{"compound": "C", "space_group": "Fd-3m", "system": "substitutional Na, charge +1, 2 unpaired electrons", "method": "HSE06 (partly with r2SCAN force constants) + T-matrix", "remark": "not checked against measurements; leaves out scattering by the defect's spin or reorientation; rough, as its spin state depends on the k-points", "phonon frequency at the scattering resonance [THz]": 6.2}
{"compound": "corundum-type Ga2O3", "system": "As dopant on a Ga site, neutral", "method": "r2SCAN + T-matrix", "remark": "not checked against measurements", "phonon frequency at the scattering resonance [THz]": 2.8}
{"compound": "InAs", "system": "Ga dopant on an In site, neutral", "method": "r2SCAN + T-matrix", "remark": "not checked against measurements; the host's gap nearly or wholly closes in this functional", "phonon frequency at the scattering resonance [THz]": 2.4}
{"compound": "diamond cubic Si", "space_group": "Fd-3m", "system": "Ta on Si's site, neutral, 1 unpaired electron", "method": "r2SCAN + T-matrix", "remark": "not checked against measurements; leaves out scattering by the defect's spin or reorientation; rough, as its electronic state depends on the k-points; sensitive to a small gap between the defect's levels", "phonon frequency at the scattering resonance [THz]": 1.9}
{"compound": "4H-SiC", "space_group": "P63mc", "system": "P on C's site, 4H polytype, quasi-cubic (k) C site, charge +1", "method": "HSE06 (partly with r2SCAN force constants) + T-matrix", "remark": "not checked against measurements; the defect's scattering is probably a little low; a weak resonance can come from the cell's size", "phonon frequency at the scattering resonance [THz]": 7.2}
{"compound": "c-BAs", "system": "O interstitial defect, neutral", "method": "r2SCAN + T-matrix", "remark": "not checked against measurements; rough, as an atom is too loosely held to be harmonic", "phonon frequency at the scattering resonance [THz]": 1.5}
{"compound": "wurtzite BeO", "system": "In dopant on a Be site, charge -1", "method": "HSE06 (partly with r2SCAN force constants) + T-matrix", "remark": "not checked against measurements; the defect's scattering is probably a little low; a weak resonance can come from the cell's size; from a small supercell, whose images affect the defect strongly", "phonon frequency at the scattering resonance [THz]": 3.2}
{"compound": "β-Si3N4", "space_group": "P6_3/m", "system": "Ga dopant on a Si site, charge -1", "method": "HSE06 (partly with r2SCAN force constants) + T-matrix", "remark": "not checked against measurements; the defect's scattering is probably a little low; a weak resonance can come from the cell's size; this method makes the pure crystal's conductivity far too high", "phonon frequency at the scattering resonance [THz]": 5.2}
{"compound": "InP", "system": "La dopant on an In site, neutral", "method": "HSE06 (partly with r2SCAN force constants) + T-matrix", "remark": "not checked against measurements; from a small supercell, whose images affect the defect strongly", "phonon frequency at the scattering resonance [THz]": 1.3}
{"compound": "cubic BN", "system": "Mo dopant on a B site, charge +1, 2 unpaired electrons", "method": "HSE06 (partly with r2SCAN force constants) + T-matrix", "remark": "not checked against measurements; the defect's scattering is probably a little low; a weak resonance can come from the cell's size; leaves out scattering by the defect's spin or reorientation; from a small supercell, whose images affect the defect strongly", "phonon frequency at the scattering resonance [THz]": 4.4}
{"compound": "ZnInGaO4", "space_group": "R3m", "system": "Pt dopant on a Zn site, ordered model, charge +2, 2 unpaired electrons", "method": "HSE06 (partly with r2SCAN force constants) + T-matrix", "remark": "not checked against measurements; the defect's scattering is probably a little low; a weak resonance can come from the cell's size; leaves out scattering by the defect's spin or reorientation; the real, disordered material conducts heat much less well", "phonon frequency at the scattering resonance [THz]": 1.4}
{"compound": "zinc-blende Ge0.5Si0.5", "space_group": "F-43m", "system": "Ni interstitial defect, ordered model, neutral", "method": "r2SCAN + T-matrix", "remark": "not checked against measurements; the real, disordered material conducts heat much less well; rough, as an atom is too loosely held to be harmonic", "phonon frequency at the scattering resonance [THz]": 1.7}
{"compound": "zinc-blende GaAs", "space_group": "F-43m", "system": "Gd on Ga's site, neutral", "method": "r2SCAN + T-matrix", "remark": "not checked against measurements", "phonon frequency at the scattering resonance [THz]": 1.3}
{"compound": "zinc-blende AlP", "space_group": "F-43m", "system": "O dopant on a P site, charge -1, O relaxed off the site", "method": "PBEsol (partly with r2SCAN force constants) + T-matrix", "remark": "not checked against measurements; the defect's scattering is probably a little low; a weak resonance can come from the cell's size", "phonon frequency at the scattering resonance [THz]": 6.0}
{"compound": "rutile SnO2", "space_group": "P4_2/mnm", "system": "O vacancy, neutral", "method": "HSE06 (partly with r2SCAN force constants) + T-matrix", "remark": "not checked against measurements; a lower structure may have been missed; this charge state may not be the stable one", "phonon frequency at the scattering resonance [THz]": 1.8}
{"compound": "wurtzite AlN", "space_group": "P63mc", "system": "interstitial H, charge +1", "method": "PBEsol (partly with r2SCAN force constants) + T-matrix", "remark": "not checked against measurements; the defect's scattering is probably a little low; a weak resonance can come from the cell's size; rough, as an atom is too loosely held to be harmonic", "phonon frequency at the scattering resonance [THz]": 1.6}